V6PN2 in P-31m, P-31m order with 33% unlike pairs
functional: DFT-PBEsol
remark: doubtful: it includes the strain energy of another functional's geometry
total-energy difference E − E(ordered P312): -22.84 meV per atom